## Na3PSe3 (P213)
PET-OMAD-S (machine-learned potential) results
speed of sound (longitudinal, polycrystalline): 3.218 km s⁻¹
speed of sound (shear waves, polycrystal): 1.783 km s⁻¹
Debye temperature from elastic constants: 204.3 K

## Eu2STe (P4/mmm), -1% uniaxial strain along [001]
PBEsol results
largest single-site spin moment (m_max): 7.052 μ_B

## BaSrZr₂O₆ (P4/mmm)
r2SCAN results
elastic stiffness coefficient c33: 331.4 GPa
elastic stiffness coefficient c44: 82.77 GPa
ν_H: 0.252
speed of sound (longitudinal, polycrystalline): 7.187 km s⁻¹
speed of sound (shear waves, polycrystal): 4.141 km s⁻¹
Debye temperature from elastic constants: 560.3 K

## ZrRuN₂ (R3̄m), [0001]–[11̄00] shear strain: +1.2%
PBEsol results
average distance from each atom to its closest neighbor: 2.163 angstrom
shortest Ru–neighbor distance in the first coordination shell: 2.139 angstrom
longest Ru bond length in the first coordination shell: 2.154 angstrom

## ordered Ge₁.₅Sn₁.₅N₄ (P6̄)
SevenNet-0 (machine-learned potential) results
ΔH_f: 0.10 eV per atom

## BaSrHf2O6 (Fm-3m)
r2SCAN results
remark: doubtful: it includes the strain energy of another functional's geometry
ΔH_f: -3.72 eV per atom

## 3R-WS2 (R3m), at 0.5 GPa
LDA results
lowest optical phonon frequency at Γ (imaginary shown as negative): 301.5 cm⁻¹

## Sr2HfSnO6 (I4/m), -1% uniaxial strain along [110]
r2SCAN results
remark: doubtful
reciprocal of the direction-averaged inverse hole effective mass: 2.106 m_0

## Hf₃Bi₂S₃ (P6̄2m)
PBE results
remark: doubtful: it includes the strain energy of another functional's geometry
ΔH_f: -0.80 eV per atom

## Be₂Zn₂S₃Se (P3m1)
PBEsol results
calculated band gap E_g: 1.95 eV

## PdNi3Ge2Si2 (Pm), at 7.5 GPa
PBE results
average volume per atom: 13.2 Å3/atom

## InGaAl2S6 (Cm)
MACE-MPA-0 (machine-learned potential) results
lowest optical phonon frequency at Γ (imaginary shown as negative): 56.86 cm⁻¹